Calculated properties

According to HSE06, a (010)-oriented InAl2As3 surface (Pmn21) (12.4 Å thick film) has a theoretical band gap of 1.6 eV.
At the HISS level, a (100)-oriented Ba5SSe4 surface (Immm) (9.2 Å thick film) shows a theoretical band gap of 3.1 eV.
According to HSE06+D3(BJ), ZrNiBi (Cmcm) has a theoretical band gap of 0.0 eV.
According to HSE06, a (110)-oriented Mg3ZnAl surface (C2/m) (4.2 Å thick film) has a theoretical band gap of 0.0 eV.
At the HSE06 level, a (11-20)-oriented Ga4BAs3Sb2 surface (R3m) (6.0 Å thick film) shows a theoretical band gap of 0.5 eV.
At the LDA level, Cd3SnPb2As3Sb3 (Cm) shows a theoretical band gap of 0.0 eV.
According to HSE06, a (10-11)-oriented zeta-V4C3 surface (7.5 Å thick film) has a theoretical band gap of 0.0 eV.
According to HSE06, a (11-20)-oriented ScAl2 surface (P6/mmm) (13.4 Å thick film) has a theoretical band gap of 0.0 eV. Experimentally, bulk ScAl2 (C15 (Cu2Mg type), Fd-3m) has a band gap of 0 eV (a metal, no gap).
At the HSE06 level, Co4NiPtAl6 (C2/m) shows a theoretical band gap of 0.0 eV.
According to PBEsol+SOC, a film, in (0001) orientation, of Fe2Co2Ge (~12 Å thick, indexed on the ordered crystal's axes) has a theoretical band gap of 0.0 eV.
According to HSE12s, NbFe4B2 (Cmmm) has a theoretical band gap of 0.0 eV.
According to r²SCAN, a (11-20)-oriented YTlGeBr6 surface (P312) (14.4 Å thick film) has a theoretical band gap of 3.7 eV.
At the optB88-vdW level, a (110)-oriented Ru3B surface (Cmcm) (5.3 Å thick film) shows a theoretical band gap of 0.0 eV.
At the GGA-PBEsol level, La2Ni4P3 (I-4m2) shows a theoretical band gap of 0.0 eV.
According to PBEsol+D3, Au2N4TeSe (P1) has a theoretical band gap of 1.0 eV.
According to HISS, Co2VSiGe (Cmcm) has a theoretical band gap of 0.0 eV.